Simulation summary

At the r²SCAN level, the (110) surface of TiIr (space group Cmmm) shows an adsorption energy of whole H2O in r2SCAN of -0.95 eV.

According to r²SCAN, PbTi4 (space group I4/m) has a bulk modulus of 107 GPa.

At the r²SCAN level, interstitial Cl in Ta2Ge (space group Pnma) shows a binding energy of one added Cl atom of -3.56 eV, a volume that one added Cl atom takes up of 19.7 Å³ and a change of the cell's net moment with one Cl atom added of 0.00 μB.

At the r²SCAN level, KGeON (space group Pca21) shows a volume of 15.2 Å³ per atom.

At the PBE0 level, SrSi7N10 (space group Pc) shows a volume of 11.8 Å³ per atom.

According to r²SCAN, AlMn3Nb2 (space group P6_3/mmc) has a volume of 14.8 Å³ per atom.

According to r²SCAN, ZnAlAsSe (space group Pmn21) has a volume of 22.8 Å³ per atom.

According to r²SCAN, a CuHfSi2(1 1 1) slab (space group P4/nmm) (terminated at a different atomic plane) has a surface energy of 1.97 J/m².

According to r²SCAN+rVV10, Ba3ZnO4 (space group R-3c) has a density of 6.12 g/cm³, an energy above competing phases of 29 meV/atom and a cohesive energy of 5.04 eV/atom.

According to r²SCAN, an InAg4Mg(1 0 0) slab (space group C2/m) has an adsorption energy of whole H2O in r2SCAN of -0.69 eV.

According to r²SCAN, BiAg3Se4 (space group C2/m) has a formation energy of -0.19 eV per atom.

At the r²SCAN level, MnPrSi (space group P4/nmm) shows an energy of the cheapest swap of two unlike atoms of 2.08 eV.

At the r²SCAN+U, with Ho³⁺ and U = 5 eV level, HoClF2 (space group P4_2/mnm) (U: 5, valence: 3) shows a position of the highest filled 4f level by r2SCAN+U of -2.4 eV and a position of the lowest empty 4f level by r2SCAN+U of 5.2 eV.

According to r²SCAN+U, W2FeYO8 (space group P-1) has an energy of a vacancy of O in a face of 5.15 eV.

At the r²SCAN level, CdIn2Se4 (space group I-42m) shows a density of 5.35 g/cm³, an energy above competing phases of -24 meV/atom and a cohesive energy of 3.02 eV/atom. When CdIn2Se4 (tetragonal pseudocubic, P-42m) is measured, the density is 5.54 g/cm³.

According to r²SCAN, O_i in GaCo10B3 (space group Fm-3m) (remark: with a doubt in its output) has a binding energy of one added O atom of 0.78 eV.